{"formula": "SiO2 on Si(001)", "case": "model's 5 Si atoms bonded to three Si and one O in the Si in a stack", "xc": "PBEsol on HSE06 geometries", "remark": "atoms' shifts narrowly missed their lab check; one small model of the interface; the frozen core made Si's shifts 12% too large in test molecules", "mean initial-state Si 2p binding-energy shift (relative to the mean line inside the Si) [eV]": 0.38, "lowest initial-state Si 2p binding-energy shift (relative to the mean line inside the Si) [eV]": 0.08, "highest initial-state Si 2p binding-energy shift (relative to the mean line inside the Si) [eV]": 0.70}